Within PBEsol on HSE06 geometries, oxygen incorporated on the nitrogen sublattice next to silicon incorporated on the boron sublattice in zinc-blende boron nitride (charge +1, spin 1/2, about Cs symmetry, nucleus: B with 4 N at 1.55 to 1.57 Å, 2.39 Å from the atom with the most spin, mean of 2 alike) (remark: this charge is never the stable one; the sign means little, as η is near 1) is found to have a CQ(¹¹B) of -0.23 MHz.
B on Si's site next to S on C's site in 4H-SiC in P63mc (4H polytype, charge 0, spin 1/2, on the hexagonal site of C and the hexagonal site of Si, about Cs symmetry, nucleus: B with 3 C at 1.69 Å and 1 S at 2.09 Å, part of the defect, 3.61 Å from the atom with the most spin) was studied in r²SCAN on HSE06 geometries (remark: the cell is far too small for this state; sensitive to the k-mesh), where its CQ(¹¹B) equals 2.87 MHz and its atomic spin population (Voronoi partitioning) equals 0.001 electrons.
Within r²SCAN on HSE06 geometries, boron on a lattice site next to interstitial nickel in silicon (Si) (charge 0, spin 1/2, about Cs symmetry, nucleus: B with 4 Si at 2.07 to 2.17 Å and 1 Ni at 2.10 Å, part of the defect, 2.1 Å from the atom with the most spin) (remark: another electronic state than HSE06's; the sign means little, as η is near 1) is found to have a CQ(¹¹B) of -0.37 MHz.
Within r²SCAN on HSE06 geometries, boron incorporated on the aluminum sublattice next to boron incorporated on the aluminum sublattice in aluminum nitride (AlN) (charge +1, spin 1/2, about C1 symmetry, nucleus: B with 3 N at 1.52 Å, part of the defect, 2.84 Å from the atom with the most spin) is found to have a CQ(¹¹B) of 3.72 MHz and an atomic spin population (Voronoi partitioning) of 0.002 electrons.